Computed values

Formula  Case  Theory  Remark  Result
wurtzite AlN alloyed with Mg and Mo at 6.25% and 2.08% of the cation sites, respectively  stress-free, one quasi-random Al44Mg3MoN48 cell, single domain  PBEsol  the same calculation in r2SCAN+rVV10 missed its lab check  33 component of the piezoelectric strain tensor d 7.8 pm/V; 31 component of the piezoelectric strain tensor d -3.0 pm/V; 15 component of the piezoelectric strain tensor d -3.1 pm/V; d33,f piezo coefficient of a clamped thin film (c-axis direction) 5.68 pm/V
polar orthorhombic (Pca21) Hf0.5Zr0.5O2 with Pb on 9.38% of the cation sites and compensating vacancies on 4.69% of the O sites  stress-free, one quasi-random Zr15Hf14Pb3O61 cell, single domain, axis 1 the long one and 3 along the polarization as counted from fluorite  r2SCAN+rVV10  not checked against measurements  33 component of the piezoelectric strain tensor d -2.3 pm/V; 31 component of the piezoelectric strain tensor d -2.8 pm/V; 32 component of the piezoelectric strain tensor d -5.7 pm/V; 15 component of the piezoelectric strain tensor d -4.0 pm/V; 24 component of the piezoelectric strain tensor d 7.6 pm/V; d33,f piezo coefficient of a clamped thin film (c-axis direction) -4.79 pm/V
wurtzite-type AlN substituted with calcium on 12.5% of the cation sites and compensating nitrogen vacancies on 4.17% of the nitrogen sites  stress-free, one quasi-random Al42Ca6N46 cell, single domain  LDA  the same calculation in r2SCAN+rVV10 missed its lab check  33 component of the piezoelectric strain tensor d 10.4 pm/V; 31 component of the piezoelectric strain tensor d -4.4 pm/V; 15 component of the piezoelectric strain tensor d -4.9 pm/V; d33,f piezo coefficient of a clamped thin film (c-axis direction) 6.90 pm/V
HfO<sub>2</sub>:Sn (Pca2₁, Sn on 6.25% of cation sites)  stress-free, one quasi-random Hf30Sn2O64 cell, single domain, axis 1 the long one and 3 along the polarization as counted from fluorite  r2SCAN+rVV10  not checked against measurements  33 component of the piezoelectric strain tensor d -2.5 pm/V; 31 component of the piezoelectric strain tensor d -3.9 pm/V; 32 component of the piezoelectric strain tensor d -1.6 pm/V; 15 component of the piezoelectric strain tensor d -3.4 pm/V; 24 component of the piezoelectric strain tensor d 5.6 pm/V; d33,f piezo coefficient of a clamped thin film (c-axis direction) -4.01 pm/V
silicon-doped wurtzite AlN (6.25% of the cation sites) with 2.08% compensating cation vacancies  stress-free, one quasi-random Al44Si3N48 cell, single domain  HSE06  the same calculation in r2SCAN+rVV10 missed its lab check  33 component of the piezoelectric strain tensor d 5.4 pm/V; 31 component of the piezoelectric strain tensor d -2.2 pm/V; 15 component of the piezoelectric strain tensor d -2.8 pm/V; d33,f piezo coefficient of a clamped thin film (c-axis direction) 4.14 pm/V
polar orthorhombic (Pca21) Hf0.5Zr0.5O2 with Mo on 12.5% of the cation sites and compensating vacancies on 6.25% of the cation sites  stress-free, one quasi-random Zr14Hf12Mo4O64 cell, single domain, axis 1 the long one and 3 along the polarization as counted from fluorite  PBEsol  not checked against measurements; uncertain, as one strain is very soft; functionals disagree widely  33 component of the piezoelectric strain tensor d -0.8 pm/V
wurtzite-type GaN substituted with zinc on 6.25% of the cation sites and compensating nitrogen vacancies on 2.08% of the nitrogen sites  stress-free, one quasi-random Ga45Zn3N47 cell, single domain  LDA  the same calculation in r2SCAN+rVV10 missed its lab check  33 component of the piezoelectric strain tensor d 3.0 pm/V; 31 component of the piezoelectric strain tensor d -1.6 pm/V; 15 component of the piezoelectric strain tensor d -3.7 pm/V; d33,f piezo coefficient of a clamped thin film (c-axis direction) 2.24 pm/V
Hf<sub>0.5</sub>Zr<sub>0.5</sub>O<sub>2</sub> (polar orthorhombic, No. 29) doped with Mg and W on 3.12% and 3.12% of the cation sites respectively  stress-free, one quasi-random Hf15Zr15MgWO64 cell, single domain, axis 1 the long one and 3 along the polarization as counted from fluorite  r2SCAN  not checked against measurements  33 component of the piezoelectric strain tensor d -1.9 pm/V; 31 component of the piezoelectric strain tensor d -6.5 pm/V; 32 component of the piezoelectric strain tensor d -2.0 pm/V; 15 component of the piezoelectric strain tensor d -5.0 pm/V; 24 component of the piezoelectric strain tensor d 7.4 pm/V; d33,f piezo coefficient of a clamped thin film (c-axis direction) -4.08 pm/V